Calculated properties

Within HSE06, polar o-HfO2 with 6.25% of the cations replaced by Dy and 1.56% of the O sites left vacant as compensation (σ = 0, single SQS configuration, Hf30Dy2O63) is found to have a mean static permittivity (at fixed strain) of 21.0, a static permittivity along the long axis a (at fixed strain) of 18.5, a static permittivity along b (at fixed strain) of 22.2 and a static permittivity along the polar axis c (at fixed strain) of 22.3.
The reaction MgCl2(NH3)* + NH3(g) → MgCl2(NH3)2* at a top Mg atom (originally bonded to 5 O) on bare MgO(100) (1.41 nm² cell) was studied in ωB97M-V//r2SCAN+rVV10 (remark: not checked against measurements; a state may be metastable), where its reaction energy of the ligand's uptake equals -0.65 eV.
The oxygen-germanium pair (O_i–Ge_Al) in alpha-aluminium oxide (charge -1, atom: O with 3 Al at 1.87 to 2.13 Å, 1 Ge at 1.88 Å and 4 O at 2.15 to 2.42 Å, part of the defect) was studied in HSE06 ΔSCF on r2SCAN geometries (remark: such values missed their lab check), where its core-level O 1s binding-energy shift (relative to the perfect crystal) equals -1.44 eV.
the gas-phase dissociative electron attachment e⁻ + ZnH(OMe) → ZnH + OCH3⁻ was studied in ωB97M-V//ωB97X-D3(BJ) (remark: not checked against measurements), where its thermochemical threshold energy at 0 K equals 2.18 eV.
The vacancy-vacancy pair (V_O–V_O) in hafnium dioxide in Pca21 (charge +1, spin 1/2, on the O site with 3 Hf at a mean 2.10 Å and the O site with 4 Hf at a mean 2.18 Å, about C1 symmetry, nucleus: Hf with 6 O at 2.10 to 2.21 Å, with the most spin) was studied in DD-PBE0 on HSE06 geometries (remark: the electron may be partly the host's own), where its net spin on the atom (in its Voronoi cell) equals 0.211 electrons.
PO* + * → O* + P* on Si-terminated Mo3Si(110), with * a surface site was studied in harmonic transition-state theory on optB88-vdW//rev-vdW-DF2 (remark: the same calculation in rev-vdW-DF2 missed its lab check on barriers; the saddle has no imaginary mode on a rigid slab), where its log10 of the forward rate constant in s⁻¹ (200 °C) equals 11.1, its log10 of the forward rate constant in s⁻¹ (300 °C) equals 11.4, its log10 of the forward rate constant in s⁻¹ (400 °C) equals 11.7 and its log10 of the backward rate constant in s⁻¹ (300 °C, per site at unit coverages) equals 4.5.
the [010]-tilt symmetric (301) grain boundary in MoSi2 (C11b structure) was studied in LAK + Landauer transport (remark: the same calculation in r2SCAN missed its lab check on pure metals' clean boundaries; sensitive to the cell, as the crystal has few channels), where its specific resistance equals 14.2 fΩ m², its mean electron reflection probability equals 59.6 % and its Landauer conductance per area equals 0.04191 ×10¹⁵ S/m².
the reaction AcOH(g) + e⁻ → OAc⁻(g) + H(g) (parent molecule: acetic acid) was studied in CCSD(T)//ωB97X-D3(BJ) (remark: not checked against measurements), where its thermochemical threshold energy at 0 K equals 1.42 eV.
Interstitial F in alpha-quartz SiO2 in P3221 was studied in HSE06 (remark: a lower state may be missing; the guest may have taken a host atom's site; the host's gap may be too narrow; this method missed its lab check), where its transition level above valence band (+1/0) equals 1.47 eV and its transition level below conduction band (+1/0) equals 6.36 eV.
the neutral complex [Ga(C3H2O4)(OH)(H2O)3] in water (octahedral, singlet, ligand bound by 2 carboxyl O; ligand, in any protonation state: malonate) was studied in B3LYP-D4/C-PCM with no outer waters, where its bond length from Ga to the ligand's carboxyl O equals 1.950 Å, its bond length from Ga to hydroxide equals 1.859 Å, its shortest bond length from Ga to water equals 2.099 Å and its longest bond length from Ga to water equals 2.115 Å.
w-GaN with Zn at 6.25% of the metal sites and charge-balancing vacancies at 2.08% of the N sites (σ = 0, single SQS configuration, Ga45Zn3N47) was studied in LDA (remark: not checked against measurements), where its longitudinal sound speed along c at open circuit equals 7.89 km/s.
The reaction NH2* + H* → NH3(g) (recombinative desorption) at an adatom and the nearest rest atom (N-H and Al-NH2) on otherwise H-covered AlN(0001)-2×2 with N adatoms (periodic cell with a 1.00 nm² cross section) was studied in r2SCAN+rVV10 (remark: charges from the smooth valence density), where its Bader charge of the reacting Al atom at the transition state equals 2.41 e and its Bader charge of the reacting H atom at the transition state equals 0.47 e.
Within r2SCAN, an O atom (bonded to 4 In; to 3 In without the defect; 2.98 Å from the defect) at interstitial H (charge -1; as H on metal; nearest metals In at 1.8 Å, In at 1.9 Å, Ga at 3.1 Å, In at 3.2 Å and In at 3.4 Å) in amorphous In-Ga oxide (In:Ga = 3:1) (remark: such values missed their lab check; a learned potential made the glass; usually not the lowest form at this charge; includes a lasting rearrangement of the glass) is found to have a quadrupole coupling C_Q of ¹⁷O of 4.04 MHz and a field-gradient asymmetry η of 0.58.
Within rev-vdW-DF2, the reaction Rh(MeCp)* + O* → Rh* + cyclo[C(CH3)(O)CHCHCHCH]* on Rh(111) (remark: the saddle is only one stage's, and another may be higher; a much lower path may exist; DFT didn't follow the whole path) is found to have a Rh-C distance in the transition state (breaking bond) of 2.16 Å, a C-O distance in the transition state (forming bond) of 2.10 Å, a magnitude of the transition state's imaginary frequency (rigid slab) of 338 cm-1, a net Bader charge on the adsorbate in the transition state of -0.35 e and a zero-point correction to the forward barrier of -0.13 eV.
Within PBE0-D3(BJ)//ωB97X-D3(BJ), gaseous Ru(allyl)Br(CO) (name: (allyl)bromo(carbonyl)ruthenium) (remark: not checked against measurements) is found to have a vertical ionization energy of 8.38 eV, an adiabatic ionization energy of 8.12 eV, a vertical electron affinity of 0.81 eV, an adiabatic electron affinity of 1.75 eV and an anion vertical detachment energy of 2.84 eV.
Within rev-vdW-DF2, CH3NH(a) → CH3N(a) + H(a) on the Mo(110) facet (remark: this method missed its lab check) is found to have an activation barrier from the adsorbed reactant of 0.37 eV.
a shorted capacitor of tetragonal (P4mm) PbTiO3 (001) between Rh-ended RhAl(001) electrodes (16 cation planes thick, ending in TiO2 below and PbO above, CsCl-type RhAl strained to fit the film, abrupt single-domain model, polarized toward the top interface) was studied in PBEsol on r2SCAN+rVV10 geometries (remark: the same calculation in HSE06 missed its lab check; the electrode is strained by up to 7.8%), where its electron barrier (interface that the polarization points away from) equals 0.80 eV, its electron barrier (interface that the polarization points toward) equals 0.54 eV, its hole barrier (interface that the polarization points away from) equals 0.88 eV and its hole barrier (interface that the polarization points toward) equals 1.14 eV.
Within LAK on r2SCAN geometries, an O atom (bonded to 2 In and 2 Zn; 3.76 Å from the defect) at interstitial H (charge -1; as a hydroxyl; nearest metals Ga at 2.4 Å, In at 2.7 Å, In at 2.9 Å, Zn at 2.9 Å and In at 3.1 Å) in amorphous phase of In-Ga-Zn-O with 2:1:1 cation stoichiometry (remark: such values missed their lab check; a learned potential made the glass; the structure isn't a minimum in HSE06; it may ionize in a larger cell; metals trap two of the electrons, and in HSE06 such forms are almost never as stable as charge +1; includes a lasting rearrangement of the glass) is found to have a quadrupole coupling C_Q of ¹⁷O of 1.81 MHz.
The reaction SiH4(g) + H* → SiH3* + H2(g) (exchange with a surface group; the two bonds swap partners) at a surface Ge atom next to Ge on H-covered Si(001)-2×1 (2.36 nm² cell) was studied in r2SCAN+rVV10 (remark: not checked against measurements), where its adsorption energy before reaction (negative if bound) equals -0.19 eV, its reaction energy (from the separated reactants to the separated products) equals -0.29 eV, its reaction energy (from the separated reactants to the adsorbed products, before desorption) equals -0.30 eV and its desorption energy of the gaseous product equals 0.02 eV.
Within optB88-vdW//rev-vdW-DF2, the reaction CH2CHOH* → CH2COH* + H* on Ni(111) (remark: not checked against measurements) is found to have a reaction energy (each species adsorbed separately) of -0.04 eV.
the gas-phase dissociative electron attachment e⁻ + SnMe3(acac) → SnMe2(acac) + CH3⁻ (acac: acetylacetonato) was studied in PBE0-D3(BJ)//ωB97X-D3(BJ) (remark: not checked against measurements), where its thermochemical threshold energy at 0 K equals 2.78 eV.
Within r2SCAN-D4//ωB97X-D3(BJ), the gas-phase dissociative ionization e⁻ + PH2(OiPr) → PH(OiPr) + H⁺ + 2 e⁻ (remark: not checked against measurements) is found to have a thermochemical threshold energy at 0 K of 16.72 eV.
Within scalar-relativistic Hartree-Fock, a free pair of neutral nitrogen and manganese atoms (lowest-lying state found, measured from the free-atom dissociation limit) (remark: not checked against measurements) is found to have an interaction energy (0.4 Å apart) of 738.9 eV, an interaction energy (0.45 Å apart) of 538.4 eV, an interaction energy (0.5 Å apart) of 391.7 eV, an interaction energy (0.6 Å apart) of 207.7 eV, an interaction energy (0.7 Å apart) of 111.4 eV and an interaction energy (0.8 Å apart) of 62.30 eV.
Within transition-state theory on optB88-vdW//r2SCAN+rVV10, bis(ethylcyclopentadienyl)ruthenium adsorbed on a full inhibitor layer of aniline (bound by aniline → C6H6N* + ½ H2; 2.0 per nm²), less one molecule per cell, on bare Co(0001) (1.47 nm² cell) (remark: not checked against measurements; with estimated vibrations) is found to have a Arrhenius activation energy of molecular desorption (250 °C) of 1.07 eV, a log10 of the rate constant of molecular desorption in s⁻¹ (150 °C) of 5.4, a log10 of the rate constant of molecular desorption in s⁻¹ (250 °C) of 7.9 and a log10 of the rate constant of molecular desorption in s⁻¹ (350 °C) of 9.5.